Simulation summary

DFT (PBE) gives AgCuAl2 (space group P-6m2) (-0.5% biaxial strain in the (0001) plane) a calculated band gap of 0.00 eV.

DFT-LDA gives Ti₂CN (space group R3̄m) (remark: doubtful: it includes the strain energy of another functional's geometry) a formation energy of -1.58 eV/atom.

GW (G0W0 from PBEsol) gives rock-salt PbSe (space group Fm3̄m) a calculated band gap of 0.70 eV. Measurements on it find a band gap of 0.27 eV (halite).

DFT (PBEsol) predicts that α-quartz SiO2 (space group P3221) has an energy relative to the P3121 structure of 0.00 meV/atom.

DFT-LDA gives ordered Ge₀.₂₅Si₀.₇₅O₂ (space group Cmmm) (-1.6% isotropic strain within the (001) plane) a calculated smallest direct gap of 3.999 eV.

vdW-DF-cx gives ordered Ge₀.₂₅Sn₀.₇₅O₂ (space group P4̄m2) (remark: doubtful: it includes the strain energy of another functional's geometry) a formation energy of -1.73 eV/atom.

DFT (PBEsol) predicts that Li2FeCuO4 (space group I-4m2) (-1.5% uniaxial strain along [001]) has a mean transverse strain of 0.485 %.

DFT (PBEsol) gives In3Ga5N8 (space group Pm) a lattice constant a of 5.378 Å, a lattice constant b of 6.613 Å, a lattice constant c of 5.752 Å, a density of 6.535 g/cm³, a mean distance to the nearest neighbour of 1.980 Å and a β of the conventional cell of 90.09 °.

vdW-DF-C09 gives ordered SnS₀.₅Se₀.₅ (space group Pmn2₁) (-1% uniaxial strain parallel to [001]) a hole mass (harmonic mean over directions) of 0.245 m_e.

rSCAN predicts that TiSiC₂ (space group P3m1) (remark: doubtful) has a mean electron effective mass of 0.94 m_e.

DFT (PBE) predicts that cubic perovskite BaMoO3 (space group Pm-3m) (at 5 GPa) has a lattice constant a of 4.024 Å, a density of 7.167 g/cm³, a mean distance to the nearest neighbour of 2.179 Å, a shortest distance from Mo to its first shell of neighbours of 2.012 Å, a longest distance from Mo to its first shell of neighbours of 2.012 Å and a change in volume of -2.624 %. When BaMoO3 (cubic perovskite, Pm-3m) at ambient pressure is measured, the density is 7.08 g/cm³ (theoretical density). When BaMoO3 (perovskite type, Pm-3m) at ambient pressure is measured, a = 4.04 Å.

GLLB-SC predicts that Ge3Si3N8 (space group C2) has a calculated smallest direct gap of 4.861 eV.

DFT (PBE) gives a two-dimensional structure of TaSnSe₄ a density of states within about 0.2 eV of the Fermi level of 0.441 states/eV per atom.

DFT (PBE) predicts that InBPSb (space group R3m) (at p = 3 GPa) has a mean electron effective mass of 0.31 m_e.

DFT (PBE) gives orthorhombic MnNiGe (space group Pnma) (+2.4% uniaxial strain parallel to [010]) (remark: doubtful) a mean transverse strain of -0.998 %.

SevenNet-l3i5 (machine-learned potential) gives ordered Na₂MgSe₀.₅S₁.₅ (space group Amm2) a volume of 26.2 Å³/atom.